First-principles data

## HfTiSi in P-62m, (10-10) surface, 18.0 Å film
WC results
remark: doubtful: it includes the strain energy of another functional's geometry
surface energy: 2.56 J/m2

## Ca2MgO3 (11-20) in P-3m1, 6.5-Å-thick slab
LDA results
remark: doubtful: it includes the strain energy of another functional's geometry
surface energy: 1.82 J/m2

## YbPtSb in F-43m, (110) surface, 9.2 Å film
SOGGA results
remark: doubtful: it includes the strain energy of another functional's geometry
surface energy: 0.92 J/m2

## MgY2Rh3 (10-10) in P-3m1, 4.0-Å-thick slab
HSE06 results
remark: doubtful: it includes the strain energy of another functional's geometry
surface energy: 1.56 J/m2

## Ca2Pd4InSn in P-3m1, (10-10) surface, 11.8 Å film
r2SCAN results
surface energy: 1.18 J/m2

## CsYbI3 (001) in Pnma, 4.2-Å-thick slab
PBEsol results
surface energy: 0.22 J/m2

## Ir3Rh2 (110) in I4/mmm, 7.6-Å-thick slab
vdW-DF results
remark: doubtful: it includes the strain energy of another functional's geometry
surface energy: 2.65 J/m2

## Mn5Co (10-10) in P-62m, 3.7-Å-thick slab
PBEsol results
remark: doubtful
surface energy: 3.49 J/m2

## hexagonal Laves phase MgIr2 (10-10), 4.5-Å-thick slab
HSE06 results
remark: doubtful: it includes the strain energy of another functional's geometry
surface energy: 1.98 J/m2

## AgCoF4 (010) in Cmmm, 14.5-Å-thick slab
vdW-DF2 results
remark: not the ground state; doubtful: it includes the strain energy of another functional's geometry
surface energy: 0.21 J/m2

## V5S4 in I4/m, (101) surface, 5.9 Å film
r2SCAN results
surface energy: 1.60 J/m2

## La3IrPd2Sn3 (10-10) in P-62m, 19.6-Å-thick slab
PBEsol results
surface energy: 1.18 J/m2